Computed values

## ZrNb3N4 [No. 221]
SevenNet-0 (machine-learned potential) results
remark: doubtful: the cell and its end members may not have kept one structure
formation energy referenced to the Fm-3m phases of ZrN and NbN: -8.458 meV/atom